crystal & space group & system & theory & remark & result \\
\hline
amorphous In-Zn-O with In:Zn = 1:2 & - & 11 O atoms (those within 4 Å of the defect) at interstitial H (charge -1; as H on metal; nearest metals Zn at 1.6 Å, Zn at 1.7 Å, In at 2.8 Å, Zn at 2.8 Å and Zn at 3.3 Å) & r2SCAN meta-GGA & not checked against measurements; a learned potential made the glass; usually not the lowest form at this charge; without the cell's charged background, about 0.2 eV higher per unit of positive charge & initial-state contribution to the mean oxygen 1s binding-energy shift from the same atoms in the absence of the defect -0.15 eV \\
α-cristobalite SiO2(101) with 4.9 single silanols per nm² & - & band of the Si-O stretch of O bonded to Hf and Si (mixed with the antisymmetric Hf-O stretch of O bonded to Hf and Si; the lower in wavenumber of 2 such; one mode per cell) at the reacting site after the step Hf-O-H* + SiMe3(NMe2) → Hf-O-SiMe3* + HNMe2 (earlier: HfCl4 binds at O-H and loses Cl as HCl, then H2O replaces the grafted group's Cl with OH, releasing HCl (three times)), 1.6 nm² cell & DFT (PBEsol) & not checked against measurements; another conformer than in r2SCAN+rVV10; a dipole slope is far from the other methods'; the product may have lower forms & out-of-plane IR intensity per cell 630 km/mol \\
atomic H on Me-amd-precovered (2.4 nm⁻²) Ru(10-15) & - & 1.69 nm² cell, Me-amd: N,N'-dimethylacetamidinate & r2SCAN+rVV10//rev-vdW-DF2 & the same calculation in rev-vdW-DF2 missed its lab check on clean surfaces; the clean surface's cell may differ in width & weakening of adsorption relative to the clean surface (positive if weaker) 0.07 eV \\
amorphous Ga-Zn-O with Ga:Zn = 1:5 & - & O atom (of a hydroxyl; neighbours Zn at 1.92 Å (which has 4 O), Zn at 2.08 Å (5 O), Zn at 2.09 Å (4 O); H at 1.003 Å; 1.0 Å from the defect) at interstitial H (charge +1; as a hydroxyl; nearest metals Zn at 2.5 Å, Zn at 2.6 Å, Zn at 2.6 Å, Zn at 2.7 Å and Zn at 2.7 Å) & r2SCAN with half a core hole & such values missed their lab check; a learned potential made the glass; includes a lasting rearrangement of the glass & oxygen K-edge absorption threshold shift ΔE relative to the same atom in the absence of the defect 1.75 eV; O K-edge XAS spectral centroid relative to that of the same atom in the absence of the defect 1.32 eV \\
the reaction HCOOH* → CHOH* + O* on Ir(211) precovered with 1.6 (EtCp) per nm² & - & 1.82 nm² cell & rev-vdW-DF2 & - & O–C distance in the transition state, breaking bond 1.99 Å; magnitude of the imaginary frequency at the transition state in the rigid-slab approximation 377 cm-1; q$_{ads}$(TS), net Bader charge -0.58 e; ZPE(TS) − ZPE(reactant state) -0.04 eV \\
AlN(10-10) with one OH on each top Al and one H on each top N, after 1.1 OH per nm² are replaced by Br & - & 0.93 nm² cell & RPBE//r2SCAN+rVV10 & the starting surface has a lower form & ΔE$_{vac}$ vs. the unmodified surface (referenced to the potential deep in the slab) 0.35 eV \\
planar-constrained hexagonal h-AlN with 8.33% of the cations replaced by Mg and 8.33% by Hf & - & clamped to the wurtzite phase's (0001) plane at -3% biaxial strain, one quasi-random Al40Mg4Hf4N48 cell & r2SCAN+rVV10 & not checked against measurements & unit-cell edge length a 3.076 Å; c-axis lattice constant 4.683 Å \\
Al1 C1 Ti2 & P6$_3$/mmc, #194 & MAX-phase structure, in tension along [2-1-10], other stresses relaxed & RPBE & - & σ$_{true}$ (tension, ε = 1%) 2.64 GPa; σ$_{true}$ (tension, ε = 2.5%) 6.33 GPa; σ$_{true}$ (tension, ε = 5%) 11.8 GPa; σ$_{true}$ (tension, ε = 7.5%) 16.6 GPa; σ$_{true}$ (tension, ε = 10%) 20.6 GPa; σ$_{true}$ (tension, ε = 12.5%) 24.0 GPa \\
indium phosphide & F-43m, #216 & PKA on the In sublattice, bonded to 4 P, 144-atom cell at 0 K, kicked along [-1 -0.72 0.65], 11° from pointing at a bonded neighbour, on a line that passes 0.5 Å from the P atom 2.5 Å ahead, one trajectory after a recoil of 17.2 eV & HSE06 on r2SCAN geometries & not checked against measurements & stored defect energy after relaxation 6.10 eV \\
an intermediate of the gas-phase protolysis IrCl3 + N2H4 → Ir(NH2NH)Cl2 + HCl & - & triplet, whose only reacting bonds are the old H-N and the new Ir-N & PBE0-D3(BJ)//ωB97X-D3(BJ) & not checked against measurements; strong spin-orbit coupling is left out & ΔH(298 K) relative to separated reactants -73.9 kJ/mol \\
heavily Si-doped InAlP$_2$ (P-4m2) with 6.25% substitution on the Al sublattice (6.8×10²⁰ cm⁻³) & - & ordered alloy, periodic array of neutral dopants, at the undoped r2SCAN lattice, no spin-orbit coupling & HSE06 on r2SCAN geometries & not checked against measurements & zone-folding-corrected Fermi velocity ratio v$_F$(doped)/v$_F$(undoped band) 0.95; unfolded-band spectral weight at k$_F$ 86 %; Si-derived fraction of the band at the Fermi level E$_F$ 5.9 %; projection of the pristine host band onto the atom the dopant replaces, at the Fermi surface 1.3 % \\
indium gallium zinc oxide & R3m, #160 & substitutional vanadium impurity at the Zn site, ordered model, charge +1, 2 unpaired electrons & r2SCAN + T-matrix & not checked against measurements; the defect's scattering is probably a little low; a charged defect's resonance can depend on the cell's size; leaves out scattering by the defect's spin or reorientation; the real, disordered material conducts heat much less well & minimum resonant phonon-scattering frequency, sharp or broad, from the phase shifts δ(ω) 3.0 THz \\
amorphous GeSe & - & reaction Ge-Ge + HF → Ge-F + H-Ge of one molecule with one Ge-Ge bond, at one 2.55 Å bond picked as typical, with the attacked Ge bonded to 2 Se and 2 Ge, and the leaving Ge to 3 Se and 1 Ge at angles of 105°, 115° and 132° to the bond, in the product & r2SCAN+rVV10 & a learned potential made the glass & distance between the attacked and leaving Ge atoms 3.87 Å; r(Ge_attacked–F_molecule) 1.79 Å; interatomic distance between the reacting molecule's F and the migrating H 2.22 Å; distance between the leaving Ge and the transferred H 1.52 Å \\
the reactant complex of the gas-phase protolysis CoCl2 + (CH3)2NNH2 → Co(CH3N(CH3)NH)Cl + HCl & - & quartet & PBE0-D3(BJ)//ωB97X-D3(BJ) & not checked against measurements & ΔH(298 K) relative to separated reactants -133.3 kJ/mol \\
amorphous Ga-Zn-O with Ga:Zn = 5:1 & - & O atom (neighbours Ga at 1.83 Å (which has 4 O), Ga at 1.89 Å (5 O), Ga at 1.93 Å (3 O); 3.0 Å from the defect) at an O vacancy (charge 0; the missing O was bonded to 3 Ga; nearest metals Ga at 1.5 Å, Ga at 1.6 Å, Ga at 2.3 Å, Ga at 3.4 Å and Ga at 3.4 Å), 1 eV broadening, energy scale calibrated to ZnO's measured peak & r2SCAN with a full core hole & not checked against measurements; a learned potential made the glass & peak absorption cross section at the oxygen K edge (1st peak out of 3) 1.18 Mb; O K-edge XANES peak height (absolute cross section, 2nd of 3 peaks) 0.75 Mb; σ$_{abs}$ at the 3rd of 3 O K-edge peaks 0.44 Mb \\
a-In–Ga–Zn–O with cation ratio In:Ga:Zn = 10:1:1 & - & In atom (bonded to 5 O; to 6 O without the defect; 2.81 Å from the defect) at an O vacancy holding two H (charge +2; as one H on metal and a hydroxyl; the missing O was bonded to 3 In and 1 Ga; nearest metals Ga at 1.8 Å, In at 2.2 Å, In at 2.5 Å, In at 2.8 Å and In at 3.6 Å) & r2SCAN meta-GGA & such values missed their lab check, which had only other elements; a learned potential made the glass; includes a lasting rearrangement of the glass & ¹¹⁵In quadrupolar coupling constant C_Q 264 MHz; quadrupolar asymmetry parameter η$_Q$ 0.65 \\
gallium phosphide & F-43m, #216 & PKA on the P sublattice, bonded to 4 Ga, 144-atom cell at 0 K, kicked along [-0.2 -1 -0.57], 29° from pointing at a bonded neighbour, on a line that passes 1.1 Å from the Ga atom 2.1 Å ahead, one trajectory after a recoil of 20.6 eV & PBEsol on r2SCAN geometries & not checked against measurements & stored defect energy after relaxation 3.72 eV \\
rutile germania & - & substitutional Rh impurity at the Ge site (RhGe), net spin 2 μB at charge +1 and 1 μB at charge 0 & r2SCAN meta-GGA & such energies were too low in their lab check & E$_{em}$ for electron capture at q = +1 (vertical, if radiative) 1.64 eV; vertical absorption energy for exciting a valence band electron to the defect at charge +1 0.86 eV \\
gallium nitride & F-43m, #216 & in tension along [111], other stresses relaxed & r2SCAN meta-GGA & - & relative change in volume ΔV/V$_0$ under 1% tensile strain 0.7 %; relative change in volume ΔV/V$_0$ under 2.5% tensile strain 1.7 %; relative change in volume ΔV/V$_0$ under 5% tensile strain 3.4 %; relative change in volume ΔV/V$_0$ under 7.5% tensile strain 5.4 %; relative change in volume ΔV/V$_0$ under 10% tensile strain 7.4 %; relative change in volume ΔV/V$_0$ under 12.5% tensile strain 9.7 % \\
amorphous Ga-Zn oxide (Ga:Zn = 1:2) & - & 11 O atoms (those within 4 Å of the defect) at interstitial H (charge -1; as H on metal; nearest metals Zn at 1.6 Å, Zn at 2.0 Å, Zn at 2.4 Å, Ga at 2.5 Å and Ga at 2.9 Å) & r2SCAN meta-GGA & not checked against measurements; a learned potential made the glass; usually not the lowest form at this charge; includes a lasting rearrangement of the glass; without the cell's charged background, about 0.2 eV higher per unit of positive charge & initial-state contribution to the mean oxygen 1s binding-energy shift from the same atoms in the absence of the defect -0.10 eV \\
pre-reaction complex of the gas-phase ligand exchange HfH$_2$I$_2$ + SiH$_4$ → HfH$_3$I + SiH$_3$I & - & singlet & ωB97X-D3(BJ) & - & entropy difference ΔS vs. free reactants (298 K, 1 bar) -146.2 J/(mol K); Hf···Si separation in the additional bonding contact between the reactants 2.81 Å; Mayer bond order (MBO) of the additional Hf–Si bond linking the reactants 0.41; Hf···H separation in the additional bonding contact between the reactants 2.22 Å; Mayer bond order (MBO) of the additional Hf–H bond linking the reactants 0.16; Σq_Hirshfeld (atoms of reactant 1) -0.18 e \\
amorphous In-Ga oxide (In:Ga = 2:1) & - & O atom (bonded to 2 In and 1 Ga; 3.98 Å from the defect) at an O vacancy holding one H (charge +1; as H on metal; the missing O was bonded to 2 In and 2 Ga; nearest metals Ga at 1.8 Å, Ga at 2.6 Å, In at 2.7 Å, Ga at 3.5 Å and Ga at 3.5 Å) & HSE06 on r2SCAN geometries & such values missed their lab check; a learned potential made the glass; includes a lasting rearrangement of the glass & C_Q (e²qQ/h) of ¹⁷O 5.33 MHz \\
S vacancy near the interface of amorphous HfO$_2$ on single-layer WS$_2$ & - & 1.5 Å into the monolayer WS2 from interface 2, total charge +1, reaction: H in the S vacancy → the vacancy + H on a nearby anion & r2SCAN+rVV10 & one path at one site in one model; not checked against measurements & forward barrier height 1.86 eV \\
uncovered (110) surface of TiO$_2$ with the rutile structure & - & ordered monolayer of the sulfonic acid C8H18O3S (R-SO3H → RSO3* + H*, R = octyl, H* on a surface anion) & BEEF-vdW on rev-vdW-DF2 geometries & not checked against measurements; sensitive to the slab's thickness; a small difference, which magnifies errors & reaction energy per additional molecule as coverage goes from 2.61 to 3.49 nm⁻² (negative if favourable) -1.2 eV \\